Simulation summary

At the rev-vdW-DF2 level, pseudomorphic Cu on Pt(100) (remark: the same calculation in r2SCAN+rVV10 missed its lab check on wetting) shows an incremental formation energy per atom of layer 1 vs. unstrained bulk metal (negative values indicate wetting) of -0.38 eV, an energy cost per atom of growing monolayer 2 from strain-free bulk metal of 0.04 eV, an energy cost per atom of growing monolayer 3 from strain-free bulk metal of 0.01 eV, a Δγ for the first monolayer, bulk-metal reference of -0.77 J/m^2, an average energy per atom to desorb the whole first monolayer as free atoms of 3.97 eV and an overlayer-to-subsurface energy difference per atom, E_sub − E_surf, for the first ML capped by one substrate layer of 0.11 eV.

According to rev-vdW-DF2, Rh(acac)3 adsorbed on Rh(111) precovered with 1.3 acac per nm² (1.57 nm² cell, acac: acetylacetonate) (remark: this method missed its lab check on clean surfaces) has an energy of adsorption (negative = exothermic) of -1.82 eV and an adsorption energy difference from the bare surface (positive if weaker) of 0.62 eV.

According to rev-vdW-DF2, the CH3C(CH)O adsorbate on Ni(111) has a shortest C–Ni bond length between adsorbate and surface of 1.95 Å, a shortest O–Ni bond length between adsorbate and surface of 1.93 Å, a maximum C-H bond length within the adsorbate of 1.12 Å, a longest C–C bond in the adsorbed species of 1.50 Å and an adsorbate C–O bond length of 1.28 Å.

According to LC-ωPBE, the •Si≡O3 defect near the SiO2/Si(001) interface (3.1 Å into the amorphous SiO2 from interface 1, total charge 0, reaction: Si• + H2 → Si-H + H) (remark: one path at one site in one model; the same calculation in HSE06 missed its lab check) has a forward barrier height of 0.53 eV.

At the GGA-PBEsol level, P21/c HfO2 with 6.25% of the cations replaced by Sc and 3.12% by W (stress-free, one quasi-random Hf29Sc2WO64 cell) (remark: not checked against measurements) shows a pseudocubic lattice parameter, shortest axis of 5.089 Å, an intermediate pseudocubic lattice constant of 5.168 Å and a maximum pseudocubic lattice parameter of 5.265 Å.

At the HSE06-D3//r²SCAN+rVV10 level, SiMe3Cl adsorbed on bare α-MoO3(010) (coverage 0.77 per nm², intact) (remark: not checked against measurements; at best metastable, as a reacted form is lower in r2SCAN+rVV10) shows an adsorption energy, defined as E(adsorbate/surface) − E(surface) − E(free adsorbate) of -0.40 eV.

At the r²SCAN ΔSCF on r²SCAN+rVV10 geometries level, a P atom (bonded to 3 O and C) of intact adsorbed BuPO3H2 on dehydrated amorphous SiO2 with strained, exposed Si sites and 1.4 free OH/nm² (coverage 0.69 per nm²) (remark: its lab check passed, but had no case like this; one small patch, and a learned potential made the glass; the surface is metastable, as it has a lower form; at best metastable, as a reacted form is lower) shows a P 2p3/2 core-level binding energy (CLBE, from the surface's pre-adsorption vacuum level, aligned to one measured peak) of 140.61 eV.

According to scalar-relativistic Hartree-Fock, a two-atom system of uncharged Kr and Xe in free space (lowest electronic state found, relative to the separate atoms) (remark: the same calculation in r2SCAN missed its lab check on noble gases' repulsion below 80 eV) has an interatomic potential energy U(r) at r = 2.2 Å of 7.972 eV, an interatomic potential energy U(r) at r = 2.4 Å of 4.595 eV, an interatomic potential energy U(r) at r = 2.6 Å of 2.615 eV, an interatomic potential energy U(r) at r = 2.8 Å of 1.471 eV, an interatomic potential energy U(r) at r = 3 Å of 0.818 eV and an interatomic potential energy U(r) at r = 3.25 Å of 0.388 eV.

According to PBEsol + Landauer transport, aluminum on the Ru sublattice at the Σ3 (111)[1-10] symmetric tilt grain boundary in RuAl with the CsCl structure (1.62 solute atoms per nm²) (remark: the same calculation in r2SCAN missed its lab check on pure metals' clean boundaries; may not be converged) has an excess specific resistance relative to the clean boundary of 0.38 fΩ m², an ASR (area-specific resistance) of 1.88 fΩ m², a mean probability of electron backscattering at the interface of 72.3 % and a Landauer conductance per unit area of 0.3853 ×10¹⁵ S/m².

According to scalar-relativistic ωB97M-V, a two-atom system of uncharged Re and Pt in free space (lowest electronic state found, relative to the separate atoms) (remark: not checked against measurements) has an interatomic potential energy U(r) at r = 0.45 Å of 7686.4 eV, an interatomic potential energy U(r) at r = 0.5 Å of 5384.3 eV, an interatomic potential energy U(r) at r = 0.6 Å of 2733.9 eV, an interatomic potential energy U(r) at r = 0.7 Å of 1501.5 eV, an interatomic potential energy U(r) at r = 0.8 Å of 860.0 eV and an interatomic potential energy U(r) at r = 0.9 Å of 506.4 eV.

According to r²SCAN + a Boltzmann size-effect model, bct In ((111) top surface, current along [1-10], single crystal with fully diffuse surfaces) (remark: not checked against measurements) has a resistivity of a 5 nm wide square wire at 295 K of 24.7 μΩ-cm, a resistivity of a 10 nm wide square wire at 295 K of 17.4 μΩ-cm and a resistivity of a 20 nm wide square wire at 295 K of 13.6 μΩ-cm.

At the r²SCAN+rVV10 level, one NH3 molecule in amorphous SiOCN with 11% H (modelled as Si40O40N18C10H14) (at one cell's lowest site, centred 1.99 Å from the nearest atom of the undisturbed glass, closest contact N to H 1.87 Å, at rest) (remark: the glass is a bond-switching model) shows a total Bader charge of the molecule of 0.04 e, a longest molecular bond length of 1.021 Å, a Δr_max of the host atoms of 0.17 Å and a glass deformation energy E_def of 0.06 eV.

According to HSE06 hybrid DFT, an O vacancy (charge +1; the missing O was bonded to 1 In, 1 Ga and 2 Zn; nearest metals Zn at 1.7 Å, Zn at 2.0 Å, In at 2.3 Å, Ga at 2.9 Å and Ga at 3.7 Å) in amorphous oxide with a metal composition of In:Ga:Zn = 1:1:2 (remark: not checked against measurements; a learned potential made the glass) has an Eq − ½(E_(q−1) + E_(q+1)) (> 0: charge state q never stable) of 0.57 eV.

At the r2SCAN meta-GGA level, an O atom (bonded to 1 In and 2 Ga at 1.84 to 2.17 Å) in glassy InGaZnO4 (defect-free, quenched sample 8) (remark: such values missed their lab check; a learned potential made the glass) shows a ¹⁷O quadrupole coupling constant (C_Q) of 4.94 MHz and a η (EFG) of 0.53.

At the r²SCAN+rVV10 on r²SCAN geometries level, an Ru atom dissolved interstitially in amorphous Si2N2O (mean over cells' lowest sites) (remark: not checked against measurements; a learned potential made the glass; the guest binds to a flaw of the glass in some cells; inside a band) shows a trap level Et − Ev (3+/2+) of -1.03 eV.

At the r²SCAN ΔSCF on HSE06+D3(BJ) geometries level, an Al atom (bonded to 5 O at 1.72 to 2.12 Å; 5.0 Å into the amorphous Al2O3 from the interface) in a stack of monolayer WSe2 capped with amorphous Al2O3 (remark: atoms' shifts narrowly missed their lab check; one small model of the interface; the frozen core made Al's shifts 12% off in test molecules) shows an Al 2p binding energy shift relative to the average inside the amorphous Al2O3 of 0.00 eV.